Computed values

formula, system, theory, remark, result
α-cristobalite SiO2(101) surface with 4.9 single silanol groups per nm², "band of the O-H stretch of OH bonded to Hf (the lower in wavenumber of 2 such; one mode per cell) at the reacting site after the step Hf-O-H* + SiH3(NiPr2) → Hf-O-SiH3* + HNiPr2 (earlier: HfCl4 binds at O-H and loses Cl as HCl, then H2O replaces the grafted group's Cl with OH, releasing HCl (three times)), 1.6 nm² cell", r²SCAN+rVV10, such values missed their lab check in r2SCAN+rVV10; the product may have lower forms, vibrational frequency in the harmonic approximation 3813 cm⁻¹; anharmonic wavenumber estimated from a Morse potential 3629 cm⁻¹; harmonic wavenumber after deuteration (H → D) 2775 cm⁻¹
otherwise H-covered Si(110), "band of the wag of SiH2 bonded to Ge and Si (one mode per cell) at the reacting site after the step Si2H6(g) → Si2H5* + H* (at two bonded surface atoms (bare Ge and bare Ge)), 1.3 nm² cell", rev-vdW-DF2, the product may have lower forms, vibrational frequency in the harmonic approximation 698 cm⁻¹